Q: What does r2SCAN+rVV10//rev-vdW-DF2 give for CH3C(CH)C(CH2)CH3* → CH3C(CH)C(CH)CH3* + H* on Al/Ru-terminated RuAl(110) (remark: not checked against measurements; the slab's lower magnetic state isn't used)?
A: The ΔE_rxn (species adsorbed separately) is -0.26 eV.

Task: estimate the RPBE//r2SCAN+rVV10 result for the etch step (*O)SiF3 + F2(g) → *OF + SiF4(g) (F2 breaking the last Si-O back bond; once the site has reacted with 1 HF) on geminal-silanol-terminated α-quartz SiO2(0001) (9.7 OH nm⁻²) (computational cell spanning 1.44 nm² in the surface plane) (remark: not checked against measurements).
Answer: reaction energy from separated reactants to separated products -1.60 eV

Task: estimate the r2SCAN+rVV10 result for the reaction OH* → O* + H* (decomposition of an adsorbed fragment; the group's H moves to a surface Si atom that is two bonds from its site, and its O atom bonds to a surface Ge atom that is bonded to its site) at the two atoms of one dimer (Si-OH and Si-H) on otherwise adsorbate-free Si0.5Ge0.5(001) 2×1 surface, epitaxially strained to Si (−2.0%) (cell cross-section 2.36 nm² parallel to the surface) (remark: not checked against measurements; one random arrangement of the alloy).
Answer: reaction energy, E(products) − E(reactants) 0.36 eV and reaction energy for forming the product at the most favorable site found -0.73 eV

Q: What does rev-vdW-DF2 give for the surface reaction SiF3CH3(a) → CH3(a) + SiF3(a) on ZrSi2(021) terminated by Si (cell with c < a < b) (remark: not checked against measurements)?
A: The ΔE_rxn (species adsorbed separately) is -0.93 eV.

Task: estimate the RPBE//rev-vdW-DF2 result for the elementary step MoOBr3* + * → MoOBr2* + Br* on Mo5Si3(110) with Si termination (remark: this method puts whole depositions too far uphill).
Answer: ΔE_rxn (species adsorbed separately) -0.72 eV

Q: What does r2SCAN+rVV10//rev-vdW-DF2 give for the reaction Ni(EtCp)* → Ni(cyclo[C(CHCH3)CHCHCHCH])* + H* on Al-terminated NiAl(100) (remark: this method puts whole depositions too far uphill)?
A: The ΔE_rxn (species adsorbed separately) is -0.21 eV.

Task: estimate the rev-vdW-DF2 result for the reaction NH* + O* → OH* + N* on Hf/N-terminated HfN(100) (remark: not checked against measurements).
Answer: ΔE_rxn (species adsorbed separately) 0.76 eV

Q: What does rev-vdW-DF2 give for Ti(CH3)Cl3* + H* → Ti(CH3)Cl2* + HCl* on Al-terminated Al3Ti(110) (remark: this method puts whole depositions too far uphill)?
A: The ΔE_rxn (species adsorbed separately) is 1.72 eV.

Task: estimate the rev-vdW-DF2//r2SCAN+rVV10 result for the etch step (*Ge)2(*GeBr)GeBr + F(g) → (*Ge)2GeBrF + *GeBr• (F• breaking the Ge-Ge dimer bond) on Ge(100)-(2×1), with one Br on each dimer atom (1.28 nm² cell) (remark: not checked against measurements).
Answer: energy of the product relative to the separated reactants -2.99 eV and reaction energy relative to the separated reactants, at the most favorable site found -3.41 eV

Task: estimate the RPBE//rev-vdW-DF2 result for the reaction Ti(cyclo[CCHCHCHCHCH])(C6H6)* → Ti(C6H6)* + cyclo[CCHCHCHCHCH]* on Si/Ti-terminated C54-TiSi2(131) (axes a < b < c) (remark: this method puts whole depositions too far uphill).
Answer: ΔE_rxn (species adsorbed separately) -0.13 eV

Task: estimate the rev-vdW-DF2//r2SCAN+rVV10 result for the etch step *HfF4 + *O + HF(g) + HF(g) → *HfF4-F + *O-H + HF(g) (HF splitting its H-F bond over HfF4 and O, with a second HF as the proton's relay) on fluorinated monoclinic HfO2(-111), with 18.3 F per nm² (at a site where one Hf atom starts bonded to O at 1.96, O at 1.98, O at 2.22, F at 2.01, F at 2.05, F at 2.14, F at 2.34 Å, 1.31 nm² cell) (remark: not checked against measurements; the product is barely a minimum; the surface is metastable, as it has a lower form).
Answer: ΔE from separated reactants to adsorbed products, prior to desorption 0.25 eV

Task: estimate the r2SCAN+rVV10//rev-vdW-DF2 result for the reaction TaH2(NH2)Cp2* → TaH(NH2)Cp2* + H* on N-terminated ε-TaN(10-11) (remark: this method puts whole depositions too far uphill; an adsorbate's ring lies on the surface, and has nearly left its metal).
Answer: ΔE_rxn (species adsorbed separately) -0.74 eV

Q: What does RPBE//rev-vdW-DF2 give for the reaction Rh(C2H4)2(acac)* → Rh(CH3C(O)CHC(CH2)O)(C2H4)2* + H* on Rh(100) (acac: acetylacetonate) (remark: this method puts whole depositions too far uphill)?
A: The ΔE_rxn (species adsorbed separately) is -0.35 eV.

Task: estimate the optB88-vdW//rev-vdW-DF2 result for the reaction Ti(CH3CH(CH3)O)4* → Ti(CH3CH(CH2)O)(CH3CH(CH3)O)3* + H* on Si/Ti-terminated Ti5Si3(0001) (remark: this method puts whole depositions too far uphill; the program warned about an electronic state).
Answer: ΔE_rxn (species adsorbed separately) -1.20 eV

Q: What does r2SCAN on r2SCAN+rVV10 geometries give for the reaction Ge-S + NH3 → Ge-NH2 + H-S of one molecule with one Ge-S bond in amorphous GeS2 network (site selected as typical, Ge–S distance 2.22 Å, first shell of 4 S for the attacked Ge and 2 Ge for the leaving S, Ge–S–Ge = 100°) (remark: the same calculation in r2SCAN+rVV10 missed its lab check on reaction energies; a learned potential made the glass; other bonds change too)?
A: The overall reaction energy from the free gas molecule and guest-free glass to the product (negative if downhill) is 1.04 eV.

Q: What does rev-vdW-DF2 give for CHCHCO(ads) → C2H2(ads) + CO(ads) on Ir(100) (remark: not checked against measurements)?
A: The ΔE_rxn (species adsorbed separately) is -1.49 eV.

Q: What does r2SCAN+rVV10//rev-vdW-DF2 give for the elementary step cyclo[CH(SiCl2)CHCHCHCH]* → (Cp)* + SiCl2* on Mo/Si-terminated (110) tetragonal MoSi2 (remark: not checked against measurements)?
A: The ΔE_rxn (species adsorbed separately) is 0.45 eV.

Task: estimate the rev-vdW-DF2 result for Mo(NH3)I3_ads → MoI3_ads + NH3_ads on Mo2N(001) (β phase, Mo/N surface termination) (remark: this method puts whole depositions too far uphill; close to its periodic image, so may depend on the cell's size; the program warned about an electronic state).
Answer: ΔE_rxn (species adsorbed separately) -0.30 eV

Q: What does optB88-vdW//rev-vdW-DF2 give for dissociation of adsorbed Al(dmap)Cl2 into adsorbed AlCl2 and adsorbed dmap on Al-terminated Ni2Al3(10-11) (dmap: 1-dimethylamino-2-propoxide) (remark: this method puts whole depositions too far uphill)?
A: The ΔE_rxn (species adsorbed separately) is 0.08 eV.

Task: estimate the optB88-vdW//rev-vdW-DF2 result for BH3* → BH2* + H* on Mo(110) precovered with 4.5 N(CH3)2/nm² (1.12 nm² of surface per periodic cell) (remark: not checked against measurements; the layer rearranges into a higher form than its reference, and a lower one may exist).
Answer: ΔE_rxn (species adsorbed separately) -0.14 eV

Q: What does RPBE//r2SCAN+rVV10 give for the etch step (*Si)(*SiH)2Si• + Cl2(g) → (*Si)(*SiH)2SiCl + Cl(g) (the dangling bond taking Cl from Cl2) on Si(110), with one H on each top Si atom (1.25 nm² cell) (remark: not checked against measurements; other bonds change too; without the halogen atom's spin-orbit coupling)?
A: The reaction energy from separated reactants to separated products is -1.20 eV and the reaction energy before product desorption (relative to isolated reactants) is -2.67 eV.

Task: estimate the RPBE//r2SCAN+rVV10 result for the reaction O-Zr(NMe2)3* + OH → O-Zr(NMe2)2(OH)* + NMe2 (ligand's substitution by a radical; following O-H* + Zr(NMe2)4 → O-Zr(NMe2)3* + HNMe2; the grafted Zr is bonded to two O of the surface) on hydroxylated monoclinic ZrO2(-111) with 4.5 bridging OH/nm² (cell cross-section 1.33 nm² parallel to the surface) (remark: not checked against measurements).
Answer: reaction energy from separated reactants to separated products -2.52 eV

Task: estimate the HSE06-D3(BJ)//r2SCAN+rVV10 result for the reaction ZnEt2 → ZnEt* + Et* (dissociative adsorption) on bare monoclinic WO3(001) (cell cross-section 1.08 nm² parallel to the surface) (remark: not checked against measurements; charge probably enters the slab's conduction band, so it's sensitive to the k-mesh and method; its electronic state is in doubt).
Answer: reaction energy relative to the separated reactants, product at the best site found -1.57 eV

Task: estimate the optB88-vdW//rev-vdW-DF2 result for the reaction Zr(CH3CH(CH2)CH3)I3* + H* → ZrI3* + CH3CH(CH3)CH3* on Al-terminated D023-ZrAl3(110) (remark: this method puts whole depositions too far uphill).
Answer: ΔE_rxn (species adsorbed separately) -0.05 eV